Simulation summary

Compound; Symmetry; System; Functional; Remark; Energy of formation [eV]
intermetallic TaRhCu₄; F4̄3m, No. 216; neutral V_Rh defect, 24-atom supercell, referenced to the pure elements; SevenNet-l3i5 (machine-learned potential); -; 2.9
Sc4AuGa3; P4/mmm; neutral Au-on-Ga antisite (site 1 of 2), 32-atom cell, from the pure elements; r²SCAN+rVV10; doubtful; -0.5
dichlorobis(hydrazine)manganese(II); C2/m, No. 12; neutral Mn_Cl defect, 30-atom supercell, referenced to the pure elements; r2SCAN; -; 6.7
InGa₅As₃Sb₃; Pmm2, No. 25; neutral V_Sb defect (site 3 of 3), 24-atom supercell, referenced to the pure elements; BLYP; doubtful: it includes the strain energy of another functional's geometry; 1.4
ScTaRuIr; F-43m; neutral Ta vacancy, 32-atom cell, from the pure elements; r²SCAN+SOC; -; 0.8
intermetallic Mg₄Ni₅Sn₆; Cm, No. 8; neutral V_Mg defect (site 4 of 4), 45-atom supercell, referenced to the pure elements; HSE06; doubtful: it includes the strain energy of another functional's geometry; 2.3
Rb₂OsF₆ (rubidium osmium fluoride); Fm3̄m, No. 225; neutral V_F defect, 36-atom supercell, referenced to the pure elements; SevenNet-l3i5 (machine-learned potential); -; 4.6
intermetallic TiAgAl₂; P4/mmm, No. 123; neutral Ti_Ag defect, 32-atom supercell, referenced to the pure elements; r2SCAN; -; 0.0